First-principles data

Formula & Space group & Functional & Result \\
\hline
BeNaSe3V & Cmcm, orthorhombic & HSE06 & calculated smallest direct gap 1.04 eV \\
AgBRh2 & P-3m1, trigonal & r2SCAN & ρλ along the worst axis 10.5 ×10⁻¹⁶ Ω m² \\